* HfZrO4 (Pc), Al on Hf's site next to Al on Hf's site, polar orthorhombic phase, Hf and Zr in alternate (001) planes, charge -1, spin 1/2, about C1 symmetry, nucleus: Al with 5 O at 1.86 to 2.21 Å, part of the defect, 2.75 Å from the atom with the most spin: r2SCAN on HSE06 geometries (remark: this charge is never the stable one; the isotropic part lacks core polarization) a_iso(²⁷Al) -4.40 MHz, ²⁷Al anisotropic hyperfine constant b (A∥ = a + 2b) 0.53 MHz
* a-GaZnO (Ga:Zn = 5:1), Zn atom (bonded to 4 O; 2.81 Å from the defect) at an O vacancy (charge 0; the missing O was bonded to 3 Ga; nearest metals Ga at 1.6 Å, Ga at 1.7 Å, Ga at 2.1 Å, Zn at 2.8 Å and Ga at 3.0 Å): r²SCAN (remark: not checked against measurements; a learned potential made the glass; with the core hole its sign may differ) initial-state zinc 1s core-electron binding energy minus its mean value in the film without defects 0.22 eV, initial-state chemical shift of the Zn 1s XPS binding energy from the same atom's defect-free value 0.15 eV